Simulation summary

DFT-HSE06 run on CsCrH4 (space group C2/m) finished: calculated Eg (direct) = 2.83 eV
DFT-r2SCAN run on Na4SrHg3F12 (space group No. 204) finished: atomic volume = 14 Å3/atom
DFT-r2SCAN run on CeNi4Cd (space group No. 216) finished: intraband plasma frequency = 1.48 eV, root mean square (RMS) electron velocity on the Fermi surface = 1.93 ×10⁵ m/s, product of electrical resistivity ρ and carrier mean free path λ = 45.7 ×10⁻¹⁶ Ω m², spin polarization P of the electric current = -26 %
DFT-r2SCAN run on Ba6In2O (space group No. 14) finished: average net Bader charge per Ba atom = 1.01 e, average net Bader charge per In atom = -2.12 e, average net Bader charge per O atom = -1.49 e
DFT-r2SCAN run on Y8PtAg2 (space group C2/m) finished: average net Bader charge per Y atom = 1.12 e, average net Bader charge per Pt atom = -3.43 e, average net Bader charge per Ag atom = -2.77 e
DFT-r2SCAN run on Cr2C (space group Pbcn) finished: d ln μ/d ln V of the magnetic moment μ = 2.53, bulk modulus B = 141 GPa
DFT-HSE06 run on HoMo2SbO9 (space group No. 15) (remark: 4f levels left out) finished: calculated Eg (direct) = 4.26 eV, calculated band gap in the presence of spin-orbit coupling = 4.21 eV, calculated Eg^dir (with SOC) = 4.26 eV
DFT-r2SCAN run on Mg3Cu4P4 (space group No. 71) finished: ε″ (interband, 3 eV) = 15, ε″ (interband, 5 eV) = 10
r²SCAN+rVV10 run on Cs4K2SbAs (space group No. 187) finished: average net Bader charge per Cs atom = 0.62 e, average net Bader charge per K atom = 0.70 e, average net Bader charge per Sb atom = -1.93 e, average net Bader charge per As atom = -1.94 e
DFT-r2SCAN run on huntite-type gadolinium gallium borate finished: enthalpy of formation = -2.6 eV per atom
r²SCAN+rVV10 run on Cs2AuPS4 (space group No. 57) finished: energy offset between the first and second valence bands = 0.00 eV
r²SCAN+rVV10 run on MgGa2Te4 (space group R-3m) finished: electron effective mass m* = 0.12 m_0
DFT-r2SCAN run on FeCo7 (space group Im-3m) finished: closest Co–Co contact distance = 2.43 Å, closest Fe–Co contact distance = 2.43 Å
DFT-r2SCAN run on GdNiAl (space group No. 189) finished: C_abs/V of a small sphere in water (400–700 nm) = 16 μm²/μm³, C_abs/V of a small sphere in water (700–1350 nm) = 5.8 μm²/μm³
DFT-r2SCAN run on YCuZn11 (space group No. 12) finished: DOS(EF) = 0.23 per eV per atom
DFT-r2SCAN run on Ti2Pd2Ag2InAl (space group No. 115) finished: second-order elastic constant C11 = 211 GPa, second-order elastic constant C12 = 69.8 GPa, second-order elastic constant C13 = 129 GPa, second-order elastic constant C33 = 144 GPa, second-order elastic constant C44 = 77.5 GPa, second-order elastic constant C66 = 18.3 GPa